According to rev-vdW-DF2, an ordered monolayer of the amine C8H19N (R-NH2 → RNH2*, R = octyl) on adsorbate-free β-phase Ga2O3(010) (remark: this kind of calculation missed its lab check; at one density or more, includes a rearrangement of the surface) has a molecular areal density of lowest energy per molecule (candidates 1.46, 2.91 and 4.37) of 1.46 molecules/nm². At the r²SCAN+rVV10 on rev-vdW-DF2 geometries level, an ordered monolayer of the sulfonic acid C6H6O3S (R-SO3H → RSO3* + ½ H2, R = phenyl) on clean Ru(0001) single-crystal surface (remark: this kind of calculation missed its lab check) shows a molecular areal density of lowest energy per molecule (candidates 3.17, 3.97 and 4.54) of 4.54 molecules/nm². According to optB88-vdW on rev-vdW-DF2 geometries, an ordered monolayer of the carboxylic acid C13H26O2 (R-COOH → RCOO* + H*, R = dodecyl, H* on a surface anion) on bare rutile GeO2(110) (remark: this kind of calculation missed its lab check; sensitive to the slab's thickness; at one density or more, protons moved, so the layer isn't quite the equation's product) has a molecular areal density of lowest energy per molecule (candidates 2.8, 3.74 and 4.2) of 3.74 molecules/nm². At the rev-vdW-DF2 level, an ordered monolayer of the carboxylic acid C7HF5O2 (R-COOH → RCOO* + ½ H2, R = pentafluorophenyl) on uncoated NiAl(110) substrate (remark: this kind of calculation missed its lab check) shows a molecular areal density of lowest energy per molecule (candidates 2.89, 3.46 and 4.33) of 4.33 molecules/nm².